| formula | symmetry | case | method | remark | result |
|---|---|---|---|---|---|
| hexagonal La2O3 | P-3m1 | F on O's site next to Ge on La's site, charge -1, spin 1/2, on the O site with 4 La at a mean 2.39 Å, about C1 symmetry, nucleus: F with 3 La at 2.45 to 2.50 Å and 2 O at 2.79 to 2.80 Å, part of the defect, 3.21 Å from the atom with the most spin | HSE06 | this charge is never the stable one; in a test radical the isotropic part was over 25% off the all-electron value | Fermi contact hyperfine constant for ¹⁹F 14.1 MHz; ¹⁹F axial hyperfine parameter (A∥ − a_iso)/2 3.85 MHz |
| α-cristobalite SiO₂(101) surface with 4.9 single silanol groups/nm² | - | reaction O-H* + B(OiPr)3 → O-B(OiPr)2* + iPrOH (first ligand exchange), 1.63 nm² supercell | rev-vdW-DF2//r2SCAN+rVV10 | r2SCAN+rVV10 missed its lab check on barriers | transition-state energy above the adsorbed reactants 0.85 eV; E(TS) − E(separated reactants) -0.09 eV; activation barrier for the reverse reaction, starting from the adsorbed products 1.03 eV; largest energy rise from any state to any later state along the reaction coordinate, including product desorption 0.85 eV |
| amorphous In-Ga-Zn-O (In:Ga:Zn = 10:1:1) | - | In atom (neighbours O at 2.07, 2.12, 2.15 and 2.16 Å; H at 1.89 Å; nearest metal In at 3.30 Å; 1.9 Å from the defect) at an O vacancy holding one H (charge -1; as H on metal; the missing O was bonded to 3 In and 1 Ga; nearest metals In at 1.8 Å, Ga at 1.9 Å, In at 2.4 Å, In at 2.8 Å and In at 3.4 Å) | LAK on r2SCAN geometries | such values missed their lab check, which had only other elements; a learned potential made the glass; it may ionize in a larger cell; metals trap two of the electrons, and in HSE06 such forms are almost never as stable as charge +1; the sign means little, as η is near 1 | ¹¹⁵In quadrupole coupling C_Q (eQV_zz/h) -230 MHz; asymmetry parameter of the nuclear quadrupole interaction 0.93 |
| amorphous La₂Si₂O₇ network | - | reaction Si-O + HCl → Si-Cl + H-O of one molecule with one Si-O bond, local environment of one typical 1.69 Å bond: 4 O around the attacked Si, 2 Si and 1 La around the leaving O, whose remaining bonds make 90° and 135° with that bond | rev-vdW-DF2 on r2SCAN+rVV10 geometries | the same calculation in r2SCAN+rVV10 missed its lab check on reaction energies; a learned potential made the glass; other bonds change too; the search is unsure in glasses with a metal; includes a lasting rearrangement of the glass | energy change on reaction, starting from the free gas and the gas-free glass (negative when favoured) 2.74 eV |
| monoclinic hafnia | - | sulfur substituting for oxygen adjacent to a hafnium vacancy (S_O–V_Hf), charge -1, spin 1/2, on the O site with 3 Hf at a mean 2.08 Å, about C1 symmetry, nucleus: Hf with 7 O at 1.98 to 2.24 Å, 3.82 Å from the atom with the most spin | DD-PBE0 on HSE06 geometries | this charge is never the stable one | spin density integrated over the atom's Voronoi cell 0.008 electrons |
| ordered AlSb0.75As0.25 | P-43m | bromine at the arsenic position, ordered alloy | r2SCAN+rVV10 with HSE06 band edges | - | ZPL energy for hole capture by the +1 charge state 1.08 eV; relaxation energy E_rel (hole capture, initial charge +1) 0.46 eV; ⟨ħω⟩ (h⁺ capture, initial q = +1) 14 meV; HR factor S, lower limit (h⁺ capture, charge state +1) 32.5; classical hole capture barrier from the configuration coordinate diagram (initial charge +1) 0.21 eV; emission FWHM at 300 K for hole capture in charge state +1 0.37 eV |
| gas-phase ligand exchange Ti(N(CH3)2)4 + Al(CH3)2Cl → Ti(N(CH3)2)3Cl + Al(N(CH3)2)(CH3)2 | - | - | PBE0-D3(BJ)//ωB97X-D3(BJ) | not checked against measurements | reaction enthalpy ΔHr (298 K) -32.3 kJ/mol |
| zinc blende ZnS | F4̄3m | antisite sulfur on the zinc sublattice (S_Zn), spin-polarized, total moment 1 μB at charge state +1 and 0 μB at charge state 0 | HISS | such values missed their lab check | vertical emission energy for radiative electron capture at charge state +1 2.37 eV; optical ionization energy (vertical) for electron detrapping from charge 0 3.65 eV; vertical optical emission energy, defect to valence band, charge 0 before capture 0.27 eV; vertical optical ionization energy, hole to the valence band, initial charge state +1 1.55 eV |
| surface-hydroxylated anatase TiO₂(001) (4.7 OH_t/nm²) | - | O atom (in C3H8O2Ti; bonded to C and Ti) of the adsorbed product of the step (O)2Ti(OiPr)2* + H2O → (O)2Ti(OH)(OiPr)* + iPrOH (earlier: Ti(OiPr)4 binds at O-H and loses OiPr as iPrOH, then the grafted group loses OiPr as iPrOH to another O-H), adsorption density 0.78 nm⁻² | PBEsol ΔSCF on r2SCAN+rVV10 geometries | not checked against measurements; the real surface's full reconstruction is left out; the product may have lower forms | oxygen 1s core-level binding-energy shift relative to O bonded to C and Ti in gaseous Ti(OiPr)4 0.14 eV |
| CH2CH2I adsorbed on Mo(110) precovered with 5.3 I per nm² | - | 1.12 nm² cell | RPBE//rev-vdW-DF2 | the same calculation in rev-vdW-DF2 missed its lab check on clean surfaces; the layer rearranges into a higher form than its reference, and a lower one may exist; an adsorbed state may be short-lived | change in adsorbate binding energy from the clean surface (positive = weakened, negative = strengthened) 1.00 eV |
| InGaZnO₄ (R3m) with [Hf_In] = 4.9×10²⁰ cm⁻³ (4% of all In sites) | - | Ga, Zn in separate layers, ordered array of neutral dopants, undoped-host r2SCAN cell, site point group 3m, SOC off | TASK on r2SCAN geometries | not checked against measurements; another form is close in energy, and other methods may prefer it | valence-band shift ΔEv relative to the undoped crystal, aligned at the host cores -0.006 eV; spectral weight retained by the valence band edge 100 %; hafnium character of the valence band edge 0.0 %; host-core-aligned shift of the conduction band minimum (CBM) with doping -0.005 eV; conduction-band-edge spectral weight after doping 100 %; hafnium character of the conduction band edge 0.4 % |
| ordered Hf₀.₅Zr₀.₅O₂ | Pc | gallium substituting for hafnium adjacent to tungsten substituting for hafnium (Ga_Hf–W_Hf), polar orthorhombic phase, Hf and Zr in alternate (001) planes, charge 0, spin 1/2, about C1 symmetry, nucleus: Zr with 7 O at 2.02 to 2.32 Å, 3.46 Å from the atom with the most spin | PBEsol on HSE06 geometries | not checked against measurements; the sign means little, as η is near 1 | ⁹¹Zr nuclear quadrupole coupling constant (NQCC) 25.1 MHz |
| amorphous SiOCN with 11% H (modelled as Si40O40N18C10H14) | - | reaction Si-O + HCl → Si-Cl + H-O of one molecule with one Si-O bond, at one 1.62 Å bond picked for a low transition state, with the attacked Si bonded to 3 O and 1 N, and the leaving O to 2 Si at an angle of 111° to the bond | r2SCAN+rVV10 | the glass is a bond-switching model | zero-point shift in the energy of the molecular precursor state at the bond (free gas and empty glass as reference) 0.05 eV |
| amorphous In-Ga-Zn-O (In:Ga:Zn = 3:2:1) | - | O atom (bonded to 2 In and 1 Ga; 2.92 Å from the defect) at interstitial H (charge +1; as a hydroxyl; nearest metals In at 2.6 Å, In at 2.7 Å, In at 2.7 Å, Ga at 2.8 Å and In at 3.0 Å) | r2SCAN | not checked against measurements; a learned potential made the glass; without the cell's charged background, about 0.2 eV higher per unit of positive charge; with the core hole its sign may differ | O 1s binding energy shift in the initial-state approximation, relative to the O mean in the pristine film -0.39 eV; initial-state contribution to the O 1s binding energy shift, referenced to the same atom with no defect present 0.00 eV |
| As_In defect near the interface between HfO₂ and In-terminated InAs(001) | - | 6.7 Å into the InAs from interface 2, the lower cation-terminated (001) face of InAs against HfO2, at a site bonded to 4 As | HSE06 | one site in one model; one charge is only metastable; this method missed its lab check | vertical trap level above EV of InAs, charge state +1 → 0 0.73 eV; structural relaxation energy after vertical charging, q = +1 to q = 0 0.16 eV; vertical trap level above EV of InAs, charge state 0 → +1 0.40 eV; structural relaxation energy after vertical charging, q = 0 to q = +1 0.17 eV; ΔQ (+1/0) 2.6 amu^½ Å |
| near-interface O vacancy complexed with 2 H atoms for SiO₂ on the polar faces of GaN | - | 0.7 Å inside the a-SiO₂ layer, measured from interface 1 with the Ga-face (0001) of GaN | HISS | one site in one model; a metastable level in HSE06; the passivant doesn't stay bonded at the defect; the same calculation in HSE06 missed its lab check | defect transition level (+4/+3) above EV of GaN 2.31 eV |